Computed values

Compound & Symmetry & Case & Functional & Remark & Result \\
\hline
KBaHgSb (potassium barium mercury antimonide) & F-43m, #216 & - & PBEsol & - & CBM effective mass 0.18 m_0 \\
Y4AsP2 & P21/m, #11 & Ta substitutional on Y (Ta_Y) (next to 4 P), 1/16 substitution & r2SCAN & - & lattice parameter a 3.925 Å; b-axis length 13.33 Å; c-axis lattice parameter 6.759 Å; avg. dopant–NN distance (4 neighbors) 2.584 Å; relative change in mean atomic volume -2.038 % \\
Zr2VN2 (zirconium vanadium nitride) & C2/m, #12 & (110) facet, d_slab = 16.4 Å & LDA & - & vacuum work function 2.45 eV \\
CaCoNiSi2 (calcium cobalt nickel silicide) & I-4m2, #119 & - & r2SCAN & - & lattice parameter a 3.889 Å; c-axis lattice parameter 9.845 Å \\
YbNi2P2 (ytterbium nickel phosphide) & I4/mmm, #139 & (100) facet, d_slab = 9.6 Å & HSE06 & - & vacuum work function 4.06 eV \\
MgZn4O5 (magnesium zinc oxide) & Immm, #71 & - & PBEsol & - & VRH shear modulus G 76.72 GPa; VRH Young's modulus 201.6 GPa; ν_H 0.314; polycrystalline longitudinal sound velocity 6.699 km s⁻¹; polycrystalline transverse sound velocity 3.488 km s⁻¹ \\
MgHgTe2 (magnesium mercury telluride) & Pmn21, #31 & (100) facet, d_slab = 9.2 Å & PBEsol & - & valence band maximum below the vacuum level 5.38 eV \\
Sc3Cu2Zn intermetallic & P-3m1, #164 & - & r2SCAN & - & lattice parameter a 4.623 Å; c-axis lattice parameter 11.32 Å \\
Li2CaI4 (lithium calcium iodide) & C2/m, #12 & (110) facet, d_slab = 8.6 Å & r2SCAN & - & electron affinity 2.34 eV \\
Mg3ZnO4 (magnesium zinc oxide) & P4/nmm, #129 & (100) facet, d_slab = 6.0 Å & SevenNet-l3i5 (machine-learned potential) & - & E_surf 1.78 J/m^2 \\
Ag2TcBr6 (silver technetium bromide) & R-3, #148 & nanosheet, 2-layer-thick film & r²SCAN+rVV10 & - & density of electronic states g(E) within roughly 0.2 eV on either side of the Fermi level 1.115 states/eV per atom \\
Zr3Nb4N7 & Cm & neutral N vacancy (site 7 of 7), 42-atom cell, from the pure elements & r2SCAN & - & E_form 2.79 eV \\
CoNi2B (cobalt nickel boride) & Cmcm, #63 & (110) facet, d_slab = 5.2 Å & r2SCAN & - & density of electronic states g(E) within roughly 0.2 eV on either side of the Fermi level 0.750 states/eV per atom; spin polarization near E_F -33.79 %; maximum site-projected spin moment 1.914 μB \\
Ga4Al2PAs5 & P1 & neutral P-on-Al antisite (site 1 of 2), 24-atom cell, from the pure elements & HSE06 & doubtful: it includes the strain energy of another functional's geometry & E_form 3.38 eV \\
Ag2In2GeO6 & C2/m & (110) surface, 9.4 Å film & r²SCAN+D3(BJ)-ATM & - & electron affinity 4.02 eV \\
Mn6Pt2PdNi intermetallic & P4mm, #99 & - & PBEsol+DMFT & - & calculated band gap E_g 0.00 eV \\
SrCaNi4Sn2 & P-6m2 & neutral Sr vacancy, 32-atom cell, from the pure elements & PBEsol & - & E_form 3.16 eV \\
LaAu5Ga2Sn intermetallic & P4/mmm, #123 & - & r2SCAN & - & lattice parameter a 4.532 Å; c-axis lattice parameter 8.827 Å \\
LaZnC (lanthanum zinc carbide) & C2/m, #12 & Al substitutional on Zn (Al_Zn), 1/8 substitution & r2SCAN & - & lattice parameter a 7.758 Å; b-axis length 4.017 Å; c-axis lattice parameter 8.154 Å; avg. dopant–NN distance (3 neighbors) 2.472 Å; relative change in mean atomic volume 0.759 % \\
Fe4Co intermetallic & Fmmm, #69 & (010) facet, d_slab = 5.9 Å & HSE06 & - & calculated band gap E_g 0.00 eV \\
Ru6Ta3Mo3Ni4 intermetallic & Fmm2, #42 & - & MACE-MPA-0 (machine-learned potential) & - & K_0 246 GPa \\
SiC2N4 & Pn-3m & - & r2SCAN & doubtful: two programs disagree under PBEsol & formation enthalpy -0.28 eV atom⁻¹ \\
(100)-oriented Sc3GeN surface & P4/mbm, #127 & d_slab = 6.1 Å & r2SCAN & - & calculated band gap E_g 0.00 eV \\
NiSe4S2F2 & Cm & - & HSE06 & - & calculated band gap E_g 2.04 eV \\